r2SCAN+rVV10 run on BH3 on a distorted clean cubic TaN(100) surface, non-dissociative adsorption, θ = 0.65 nm⁻² (remark: this method missed its lab check; the thin slab distorts; the surface is metastable, as it has a lower form) finished: adsorption energy referenced to half a gas-phase B2H6 molecule = -1.74 eV
harmonic transition-state theory on r2SCAN+rVV10//rev-vdW-DF2 run on Pt(CH3)2(CO)(a) → Pt(CH3)2(a) + CO(a) on the platinum (111) surface (remark: the same calculation in rev-vdW-DF2 missed its lab check on barriers) finished: decadic logarithm of the forward rate coefficient in s⁻¹ at 200 °C = 10.6, decadic logarithm of the forward rate coefficient in s⁻¹ at 300 °C = 11.0, decadic logarithm of the forward rate coefficient in s⁻¹ at 400 °C = 11.2, log10(k_rev/s⁻¹) at 300 °C, per site at unit coverages = 7.7
LAK with a full core hole on r2SCAN geometries run on amorphous InGaZnO4 with a low mass density of 4.75 g cm⁻³, O atom (of a hydroxyl; neighbours Ga at 1.87 Å (which has 4 O), Ga at 1.90 Å (4 O); H at 1.000 Å; 1.0 Å from the defect) at interstitial H (charge +1; as a hydroxyl; nearest metals Ga at 2.5 Å, Ga at 2.5 Å, Zn at 2.6 Å, In at 2.9 Å and In at 3.2 Å), broadening = 1 eV, energy calibrated to expt. ZnO peak (remark: not checked against measurements; a learned potential made the glass; the structure isn't a minimum in HSE06) finished: maximum cross section σ_max of the sole O K-edge absorption peak = 1.59 Mb
r2SCAN run on polar orthorhombic HfO2 (Pca21), pair made of an interstitial H atom and interstitial O, charge -1, at a 3-fold site of O, C1 symmetry, local vibrational mode: the highest of 3, mainly a stretch of O-H (remark: rough, as the stretch pulls hard on its neighbours) finished: harmonic vibrational frequency = 3278 1/cm, harmonic vibrational frequency of the deuterated defect (H → D) = 2385 1/cm, harmonic wavenumber after ¹⁶O → ¹⁸O isotopic substitution of the defect's oxygen = 3267 1/cm
HSE06-D3(BJ)//r2SCAN+rVV10 run on otherwise H-covered InN(0001)-2×2 with N adatoms, reaction Cl* + H* → HCl(g) (recombinative desorption) at an adatom and the nearest rest atom (N-H and In-Cl), 1.30 nm² cell (remark: not checked against measurements; a structure isn't fully relaxed) finished: reaction energy ΔEr to the isolated products = 4.48 eV
PBEsol run on monoclinic ZrO2 (P21/c) alloyed with Ca and W at 3.12% and 3.12% of the metal sites, respectively, cell and ions relaxed to zero stress, single Zr30CaWO64 SQS cell (remark: not checked against measurements) finished: mean electronic dielectric constant = 5.35
r2SCAN-D4//ωB97X-D3(BJ) run on product complex of the gas-phase reaction Ru(C2H5)Cp(CO)2 + SiH(OSiH3)3 → RuH(C2H5)(CO)2 + Si(OSiH3)3(cyclo[CHCHCHCHCH]), singlet; second reactant: a molecular model of a hydride; surface modeled: silica (remark: not checked against measurements) finished: H − H(separated reactants) at 298 K = 67.0 kJ/mol
r2SCAN run on interstitial O near the interface of SiO2 on GaN(1-100), 0.5 Å into the amorphous SiO2 from interface 1, bonded to 2 Si at charge 0, bonded to 2 Si at charge -2 (remark: one site in one model; the defect moves or rebonds away from this site; not converged with the cell's size; the same calculation in HSE06 missed its lab check) finished: (0/-2) charge transition level above the VBM of GaN = 2.23 eV
CCSD(T) with measured sublimation enthalpies run on deposition of solid Rh from one Rh(CH2CHCH2)3(g) and 17/2 O3(g), releasing 9 CO2(g) and 15/2 H2O(g) finished: ΔHr at 298 K = -71.08 eV
HSE06 band edges on the r2SCAN+rVV10 line-up run on shorted MIM capacitor with a wurtzite Ga0.67Sc0.33N(0001) dielectric and Cu(111) electrodes, 8 cation monolayers, chemically ordered with zigzag rows of the minor cation, single-domain state, abrupt contacts to fcc Cu strained onto the film (remark: this method missed its lab check) finished: electron injection barrier at the electrode from which the polarization points away = 2.16 eV, electron SBH at the interface on the head side of the polarization vector = 2.19 eV, p-type Schottky barrier with polarisation pointing away from the interface = 2.16 eV, hole barrier height for polarization directed toward the interface = 2.13 eV
r2SCAN+rVV10 run on AlN(10-10) (clean surface), N atom (in C3H8N; bonded to 2 C, and to Al of the surface) of reacted Hf(NEtMe)4 (split into C9H24HfN3 (on Al and N) and C3H8N (on Al)), adsorbate coverage of 0.59 per nm² (remark: other products may be lower) finished: shortest N–C bond length = 1.45 Å, d_max(N–C) = 1.49 Å, d(N–Al_surf) = 1.89 Å, perpendicular height above the outermost heavy atom of the adsorbate-free substrate = 2.0 Å
r2SCAN+rVV10 run on t-Hf0.5Zr0.5O2 (space group P42/nmc) with 3.12% Mg on cation sites, 1.56% compensating V_O and 1.56% uncompensated V_O, each per O site, cell and ions relaxed to zero stress, single Zr16Hf15MgO62 SQS cell (remark: the cell is held, and may deform if free; the atoms moved further after the cell was relaxed, which leaves some stress) finished: Born effective charge Z* of Mg (average) = 2.30 e, Born effective charge Z* of Hf (average) = 5.29 e, Born effective charge Z* of Zr (average) = 5.24 e, Born effective charge Z* of O (average) = -2.67 e
PBEsol (partly with r2SCAN force constants) + T-matrix and Boltzmann transport run on 3C-SiC (F-43m), interstitial Pt atom, q = +2, no scattering by free electrons or holes (remark: the same calculation in r2SCAN missed its lab check on dopants that give free carriers; the defect's scattering is probably a little low; may not be converged in the phonon mesh; rough, as it's largely extrapolated to long waves; from a small supercell, whose images affect the defect strongly) finished: κ_lat(300 K) at a defect concentration of 1×10²¹ cm⁻³ = 30.1 W m-1 K-1
r2SCAN molecular dynamics run on (2×1)-O phase on Mo(110), with half a monolayer of O in threefold hollow sites, one impact of a neutral 50 eV Ar atom, incident at 55° from the normal, on a line that passes 1.28 Å from O 1.1 Å above the top and 1.56 Å from Mo at the top, slab at 0 K (remark: one trajectory, not a mean) finished: final kinetic energy of the remaining atoms after 374 fs = 5.68 eV, potential energy change at the end of the simulation (374 fs) = 8.98 eV, accumulated damping loss E_damp to the surrounding solid at the last time step (t = 374 fs) = 10.58 eV
rev-vdW-DF2 on r2SCAN+rVV10 geometries run on HfSiO4 glass, reaction Hf-O + CH3OH → Hf-OCH3 + H-O of one molecule with one Hf-O bond, single site chosen for low TS energy, bond length: 2 Å, attacked Hf coordination: 6 O, leaving O coordination: 1 Si + 1 Hf, bond angle at that O: 164° (remark: barely checked against measurements; a learned potential made the glass; other bonds change too; probably about 0.2 eV too low, to judge by coupled cluster on molecules; the search is unsure in glasses with a metal; includes the molecule's move from another atom, where it may react more easily) finished: activation energy relative to the molecule's lowest-energy state next to the bond = 0.34 eV
PBEsol at r2SCAN's lattice run on InP, pair made of a substitutional N impurity at the P site and a substitutional O impurity at the P site, charge +1, Cs symmetry, local vibrational mode: the 2nd highest of 6 (remark: the structure may be metastable in r2SCAN) finished: ω_harm (64-site cell, 1 k-point) = 420 1/cm